Computed values

GaP<sub>3</sub>O<sub>9</sub> (space group Cc, no. 9) by DFT-LDA -> electron effective mass m* 0.58 m_0
NiGa2S4 (space group P-3m1), sheet, 1 layer by rev-vdW-DF2 -> mean NN distance 2.282 Å, separation of the outermost nuclei along the surface normal 8.898 Å, cell length a 3.616 Å
3R-MoS<sub>2</sub> (space group R3m, no. 160), sheet, 3L by DFT-LDA (remark: doubtful) -> electron affinity 4.65 eV [experiment: MoS2 (P63/mmc): electron affinity = 4 eV]
ZrSSe (space group P3m1, no. 156), sheet, 2L by HSE06@PBE (remark: doubtful: the k-mesh, or the interpolation on it, may be too coarse) -> electron affinity 4.76 eV
fluorite-type In<sub>2</sub>Au by PBE+D3(BJ) -> DOS within ~0.2 eV of E<sub>F</sub> 0.348 states/eV per atom, average band velocity magnitude at E<sub>F</sub> 11.41 10⁵ m/s
IrLaGe<sub>3</sub>(100) slab (space group I4mm, no. 107), 8.9 Å thick film by PET-OMat-S (machine-learned potential) -> surface energy per unit area 0.92 J/m²
Cu<sub>4</sub>RbS<sub>3</sub> (space group P4/mmm, no. 123), neutral Cu interstitial, 32-atom supercell, referenced to the pure elements by DFT (PBEsol) -> ΔE<sub>f</sub> 0.71 eV
TiTaO4 (space group Pmn21) by DFT (PBEsol) -> DOS within ~0.4 eV of E<sub>F</sub> 0.453 states/eV per atom, spin polarisation near the Fermi level 24.59 %, highest spin moment of any atom 0.291 μ_B
MoWSi<sub>4</sub>(110) slab (space group Cmme, no. 67), 7.8 Å thick film by WC (remark: doubtful: it includes the strain energy of another functional's geometry) -> surface energy per unit area 2.82 J/m²
GeSc2Se2Te2 (space group Imm2), (100) surface, 8.6 Å film by PET-OMAD-S (machine-learned potential) -> surface energy per unit area 0.29 J/m²
C15 Pd<sub>2</sub>Ca, neutral Pd vacancy, 24 atoms/cell by DFT (PBEsol) -> average outward displacement of the defect's nearest neighbors -0.033 Å, maximum host-atom displacement Δr<sub>max</sub> 0.033 Å
NbTaTiC<sub>3</sub> (space group P3m1, no. 156) by DFT (PBEsol) -> DOS within ~0.4 eV of E<sub>F</sub> 0.316 states/eV per atom, Voigt–Reuss–Hill shear modulus 218.6 GPa, Hill Young's modulus E<sub>H</sub> 530.5 GPa, elastic stiffness coefficient c<sub>11</sub> 594.5 GPa, elastic stiffness coefficient c<sub>12</sub> 151.1 GPa, elastic stiffness coefficient c<sub>13</sub> 184.5 GPa
ScInAl2O6 (space group R3), neutral In vacancy, 40-atom cell, from the pure elements by DFT (PBE) (remark: doubtful: it includes the strain energy of another functional's geometry) -> ΔE<sub>f</sub> 7.36 eV
beta-NaFeO2-type GaLiS<sub>2</sub>(010) slab, 3.9 Å thick film by PET-OMAD-S (machine-learned potential) -> surface energy per unit area 0.46 J/m²
ScAuSi (space group P-62m) by DFT (PBEsol) -> DOS within ~0.4 eV of E<sub>F</sub> 0.268 states/eV per atom
zinc-blende InP(110) slab (space group F-43m, no. 216), 16.8 Å thick film by optB86b-vdW (remark: doubtful: it includes the strain energy of another functional's geometry) -> surface energy per unit area 0.77 J/m² [experiment: surface energy = 0.86 J/m² ((110) face, fracture surface energy)]